Formula	Symmetry	Theory	Result
tetragonal RhPd5	P4/mmm	r2SCAN+rVV10	largest atomic moment 1.29 μB; magnetisation 0.45 T; size of the spin polarisation at Fermi level 56 %; lead of parallel spins over the best other order 38 meV per magnetic atom
tetragonal NbXe8I7F56	I4	r2SCAN+rVV10	density 4.26 g/cm³; energy above competing phases 13 meV/atom; cohesive energy 2.44 eV/atom
Lu17PtAl6O36	P1	r2SCAN meta-GGA	density 8.79 g/cm³; energy above competing phases 72 meV/atom; cohesive energy 6.92 eV/atom
tetragonal In2AlSb3(001) surface	I-4m2	r2SCAN+rVV10	surface energy 0.73 J/m²